RPBE ΔSCF on r²SCAN+rVV10 geometries gives a surface Ru atom (bonded to 2 H and 9 Ru; level with the adsorbate-free surface's top heavy atom) beside reacted Hf(OEt)4 (turned into C8H21HfO4 (with H from the slab, on Ru)) on H-covered Ru(0001) (θ = 1 ML, fcc sites) (0.63 nm⁻² coverage) (remark: its lab check passed, but had no case like this; other products may be lower) a Ru 3d5/2 BE (vs. EF, one-point calibration to experiment) of 279.78 eV and a Ru 3d5/2 BE shift from the substrate signal of -0.21 eV.